crystal; space group; system; theory; remark; result
In2O3(111) (bixbyite, clean surface); -; "F atom (in FXe; bonded to Xe) of reacted XeF2 (split into FXe (on O) and F (on In)), adsorption density 0.56 nm⁻²"; PBEsol ΔSCF on r2SCAN+rVV10 geometries; "not checked against measurements; other products may be lower; less sure, as electrons probably drifted into a level that the hole pulls down; a charge-transfer final state, so the main line may lie higher"; F 1s core-level shift (CLS) from the line of F bound to Xe in gas-phase XeF2 -2.64 eV
bilayer of GaSe-type GaInSe2 (Se-In-Ga-Se from the bottom) on SnSe2 sliding from AbC AccA to AbC BaaB stacking; -; anion positions in capital letters, lowest plane first, strained to remove the lattice mismatch; HSE06-D3(BJ) on r2SCAN+rVV10 geometries; not checked against measurements; "change in the electrostatic potential step (top vacuum minus bottom vacuum) -40.5 mV; switchable out-of-plane polarization P_2D (half the absolute change in dipole per area) 0.179 pC/m"
4H-SiC; -; defect pair of a magnesium-for-silicon substitution and a phosphorus-for-carbon substitution, 4H, charge state +1, spin 1, kk configuration on C and Si sites, near-Cs symmetry; DD-PBE0 on HSE06 geometries; "such values missed their lab check; not corrected for spin contamination; D's sign means little"; "spin-spin dipolar zero-field splitting parameter D -1899 MHz; unsigned ZFS E value (electron spin dipolar term only) 562 MHz"
Cs adatom defect in free-standing monolayer WSe2 (2H phase); -; -; r2SCAN+rVV10; -; ground-state charge for electron chemical potential at midgap 1 e
hydroxylated monoclinic HfO2(-111), with 2.3 terminal OH and 2.3 bridging OH per nm²; -; "S atom (bonded to O and Cl, and to O of the surface; accepting an H bond from O) of intact adsorbed SOCl2, coverage 0.76 per nm²"; r2SCAN+rVV10; "partly dissociated, with a bond stretched by over 18%; at best metastable, as a reacted form is lower"; "interatomic distance between bonded S and O atoms 1.45 Å; interatomic distance between bonded S and Cl atoms 2.33 Å; S(adsorbate)-O(surface) bond distance 1.62 Å; H···A distance as acceptor A in O–H···A 2.60 Å; vertical offset Δz from the highest non-H atom of the pre-adsorption surface 0.9 Å"
clean Ir(111); -; reaction RuCp2 → C10H9Ru* + H* (dissociative adsorption), surface supercell of 1.02 nm²; r2SCAN+rVV10; not checked against measurements; "E_ads before reaction (negative = bound) -0.96 eV; reaction energy from separated reactants to product -1.51 eV; energy of the product at the best site found, relative to the separated reactants -1.64 eV"
C-type Sc2O3; -; defect pair of a zirconium-for-scandium substitution and an oxygen vacancy defect, ground-state configuration in each charge state; DD-r2SCAN; "the supercell may bias an open shell's anisotropy; not checked against measurements"; "lowest eigenvalue of the elastic dipole tensor in charge state 0 (positive for lattice expansion) 0.6 eV; intermediate eigenvalue of the elastic dipole tensor in charge state 0 (positive for lattice expansion) 2.3 eV; elastic dipole tensor, max. principal value (q = 0, > 0 for expansion) 4.0 eV"
reaction MoO(acac)2* → Mo(acac)2* + O* on Mo(111); -; acac: acetylacetonate; r2SCAN+rVV10//rev-vdW-DF2; this method puts whole depositions too far uphill; energy change of the surface reaction, each species adsorbed on its own 0.03 eV
monoclinic HfO2(001) on amorphous SiO2; -; "O atom (bonded to 2 Si at 1.64 Å with an angle of 136°; 4.6 Å from the defect's centre; 4.1 Å into the amorphous SiO2 from the other interface) at an O vacancy (charge 0; 6.2 Å into the amorphous SiO2 from the interface) in a stack"; r2SCAN ΔSCF on HSE06 geometries; "atoms' shifts narrowly missed their lab check; one small model of the interface; includes this model's interface dipole"; O 1s binding energy shift with respect to the average peak position within the monoclinic HfO2 without the defect 1.82 eV
polar orthorhombic (Pca21) HfO2 with Y on 12.5% of the cation sites and W on 6.25% of the cation sites; -; stress-free, one quasi-random Hf26Y4W2O64 cell; LDA; not checked against measurements; "B_VRH 212 GPa; arithmetic mean of the Voigt and Reuss shear moduli 107 GPa"
hydroxylated α-cristobalite SiO2(101) (4.9 OH/nm², single silanols); -; etch step (*O)3SiF + HCl(g) + NH3(g) → (*O)2SiClF + *OH + NH3(g) (HCl breaking the Si-O back bond, with NH3 as the proton's relay), in-plane cell area of 1.63 nm²; r2SCAN+rVV10; "not checked against measurements; a proton is already shared or passed in the adsorbed state"; coadsorption energy E_coads of both reactant molecules (negative = bound) -1.99 eV
Si (Fd-3m) with V on 3.12% of the Si sites (1.5×10²¹ cm⁻³); -; periodic array of neutral dopants, at the undoped r2SCAN lattice, no spin-orbit coupling; LAK on r2SCAN geometries; "not checked against measurements; its carriers are neither clearly free nor bound; the valence band edge is ill-defined"; "mean energy of the minority-spin V d level in the valence band (above the valence band edge) -0.24 eV; bottom of the minority-spin V d level in the valence band (above the valence band edge) -0.64 eV; top of the minority-spin V d level in the valence band (above the valence band edge) 0.06 eV; filling of the minority-spin V d level in the valence band 67 %; share on V of the minority-spin V d level in the valence band 29 %"
interstitial H near the interface of amorphous Al2O3 on amorphous Si3N4; -; 0.5 Å into the amorphous Al2O3 from interface 2, bonded to 1 O at charge +1, bonded to 2 Al at charge -1, Fermi level at the VBM of amorphous Si3N4, against H2 molecules; HSE06; "one site in one model; the H stays a proton, with its electrons on the stack's own atoms; not checked against measurements"; defect formation energy in charge state 0 1.53 eV
In-Ga-Zn oxide (amorphous, 3:2:1 metal atomic ratio); -; "O atom (bonded to 2 In and 1 Ga; to 3 In without the defect; 2.74 Å from the defect) at an O vacancy holding two H (charge 0; as two H on metals; the missing O was bonded to 2 In, 1 Ga and 1 Zn; nearest metals Zn at 1.7 Å, Ga at 2.0 Å, In at 2.8 Å, In at 2.8 Å and In at 3.2 Å)"; r2SCAN; "not checked against measurements; a learned potential made the glass; includes a lasting rearrangement of the glass; with the core hole its sign may differ"; "O 1s binding energy shift in the initial-state approximation, relative to the O mean in the pristine film 0.07 eV; initial-state O 1s core-level binding energy shift relative to the same atom in the defect-free structure 0.12 eV"
gaseous GeCl3(OH); -; name: trichloro(hydroxy)germane; binary-encounter-Bethe (BEB) theory on Hartree-Fock orbitals with an ωB97M-V threshold; this method missed its lab check; total electron ionization (EI) cross-section maximum 12.8 Å²
Si(100)-(2×1):F with one F per dimer atom; -; "etch step (*Si)2(*SiF)SiF + F2(g) → (*Si)(*SiF)SiF2 + *SiF (F2 breaking the Si-Si back bond; biaxially strained by -2%), in-plane cell area of 1.14 nm²"; r2SCAN+rVV10; not checked against measurements; product energy relative to the separated reactants -7.09 eV
CH3OH* → CH2OH* + H* on Ru(10-15) precovered with 8.9 O/nm²; -; A = 1.35 nm²; rev-vdW-DF2; "this method missed its lab check on clean surfaces' barriers; the layer rearranges into a higher form than its reference, and a lower one may exist; the search may have missed a lower arrangement of the layer; any barrier to entering the layer is left out"; E_TS relative to the gas-phase reactant -0.16 eV
hexagonal La2O3; -; bismuth-for-lanthanum substitution, spin-polarized, total moment 0 μB at charge state +2 and 1 μB at charge state +1; HISS; "one charge is never the lowest (negative U); this method missed its lab check"; "(+2/+1) charge transition level above the VBM 2.41 eV; (+2/+1) charge transition level below the CBM 3.48 eV"
clean RuAl(110) surface; -; ordered monolayer of the phosphonic acid C11H23O3P (R-PO(OH)2 → RPO3H* + ½ H2, R = undec-10-enyl); rev-vdW-DF2; "this kind of calculation missed its lab check; r2SCAN+rVV10's magnetism here may be an artefact"; energetically most favourable coverage on a per-molecule basis, of 3.19 and 3.99 3.19 molecules/nm²
non-crystalline GeSe2; -; one Ne atom, lowest-energy site in one cell, centered 3.58 Å from the nearest atom of the pristine glass, shortest contact Ne–Se 3.58 Å; r2SCAN+rVV10; "not checked against measurements; a learned potential made the glass"; "binding energy of the dissolved species in the host (free gas as zero, negative if bound) -0.13 eV; ZPE term in the dissolution energy 0.01 eV"
C-type Y2O3; -; interstitial silver atom, most stable configuration on the diffusion path; HSE06; "a rival form or path lies close; not checked against measurements"; "min eig(P_ij), elastic dipole tensor, q = +1, E_F − E_VBM = 0 (positive for expansion) 8.2 eV; second-largest principal value of the elastic dipole tensor P_ij at q = +1 with the Fermi level at the valence band edge (positive sign for expansion) 12.7 eV; largest elastic dipole eigenvalue at charge +1, Fermi energy at the valence-band maximum (positive if the lattice expands) 12.7 eV"
the aqueous cleavage of the Si-N bond of SiF3-N(SiH3)2 (a cluster model of silicon nitride) by OH⁻; -; no further explicit waters, etchant at 1 mol/L, associative path; PBE0-D3(BJ)/SMD//B3LYP-D4; "this method missed its lab check; no saddle was found, so a constrained structure stands in for it; with so few waters the separated reactants lie too high, so the etchant seems too reactive"; relative Gibbs energy of TS1 (Si-O formation, 25 °C, separated reactants taken as zero) 27.0 kJ/mol
aluminum phosphide AlP; F-43m; under uniaxial tension along [100], all other stress components relaxed; r2SCAN; past the first instability in r2SCAN; lowest phonon frequency at 32.5% tensile strain (small-supercell wavevectors, translational modes excluded, negative if imaginary) -2.75 THz
reaction Ti(CH3)2Cp2* → Ti(cyclo[CCHCHCHCH])(CH3)2(Cp)* + H* on Si-terminated C54-TiSi2(111) precovered with 8.8 Cl per nm²; -; A = 1.82 nm²; rev-vdW-DF2; "this method missed its lab check on clean surfaces' barriers; the barrier may be far too high, as the path may not begin at the reactant's lowest pose; the surface itself rearranges; counts from the reactant's rearranged layer; the top may be too high, as its layer is in a higher form than the reactant's; may include a further rebuilding of the surface; it binds differently on the clean surface"; change in transition-state energy from the clean surface, with both energies relative to the gas 1.73 eV